First-principles data

Compound, Symmetry, Case, Functional, Remark, Shortest Ba nearest-neighbour distance [Å]
BaZnO2 (barium zincate), Cmcm, -1.5% biaxial strain in the (001) plane, hybrid DFT (HSE06), doubtful: two programs disagree under PBEsol, 2.720